Compound, Symmetry, Case, Theory, Remark, Substitution energy E_sub [eV]
Al2NP, P3m1, "O substituting for P (site 2 of 2), 1 in 8", N12, doubtful: it includes the strain energy of another functional's geometry, -3.65
YRh2NiB, P2/m, "Ag substituting for Ni, 1 in 6", r2SCAN, doubtful: it includes the strain energy of another functional's geometry, 1.29
Ta3W2Fe, P4/mmm, "osmium-on-iron substitution, site fraction 1/4", r²SCAN+rVV10, doubtful: it includes the strain energy of another functional's geometry, -1.20
Ba2Nb5O9, P4/mmm, "scandium-on-barium substitution, site fraction 1/4", r2SCAN, -, 2.65
Sc3ZnO, P63/m, "N substituting for O, 1 in 6", PBEsol, -, 2.17
Sc3RuCoGa4, P3, "cadmium-on-gallium substitution (4-fold site), site fraction 1/12", r2SCAN, -, 1.19
Si2GeSn, P3m1, "Bi substituting for Sn (next to 3 Ge and 1 Si), 1 in 12", MS1, doubtful: it includes the strain energy of another functional's geometry, 1.11
thortveitite-type dimanganese diphosphate, -, "iron-on-manganese substitution, site fraction 1/8", r²SCAN+rVV10, not the ground state, 1.69
Sb4Se3, C2/m, "chlorine-on-selenium substitution (site 3 of 3), site fraction 1/18", rev-vdW-DF2, -, -0.27
Mn2PtNi5, Pbam, "gallium-on-platinum substitution, site fraction 1/4", SevenNet-0 (machine-learned potential), -, -0.28
wurtzite AlN, P63mc, "Cr substituting for Al, 1 in 36", r2SCAN, -, 3.51
Y2Hf3Zn2, R3m, "aluminum-on-zinc substitution (next to 4 Hf, 4 Y and 3 Zn), site fraction 1/8", r²SCAN+D3(BJ)-ATM+SOC, doubtful: it includes the strain energy of another functional's geometry, -0.06
Heusler MnCo2Si, Fm-3m, "Pd substituting for Co, 1 in 16", MACE-MPA-0 (machine-learned potential), -, 0.77
alpha-trisilicon tetranitride, P31c, "cadmium-on-silicon substitution (site 2 of 2), site fraction 1/12", SevenNet-0 (machine-learned potential), -, 7.76
Hf6ZrN7, C2/m, "oxygen-on-nitrogen substitution (site 3 of 4), site fraction 1/21", r2SCAN, -, -0.96
CaTi2O4, Cmcm, "lutetium-on-calcium substitution, site fraction 1/6", PBEsol, -, 0.20